Calculated properties

## m-hafnium dioxide, Lu atom occupying a Hf lattice site neighboring a Lu atom occupying a Hf lattice site, charge -1, spin 1/2, about C1 symmetry, nucleus: O with 2 Hf at 2.00 to 2.09 Å and 1 Lu at 2.16 Å, 2.81 Å from the atom with the most spin
HSE06 results
remark: this charge is never the stable one
a$_{iso}$(¹⁷O): -5.38 MHz
anisotropic part b of the ¹⁷O hyperfine interaction (A∥ = a$_{iso}$ + 2b): -4.75 MHz
oxygen-17 quadrupole coupling constant (QCC): 1.03 MHz
nuclear quadrupole coupling asymmetry η: 0.19
net spin within the atom's Voronoi cell: 0.026 electrons
s-projected spin magnetization within the atom's PAW sphere: 0.001 electrons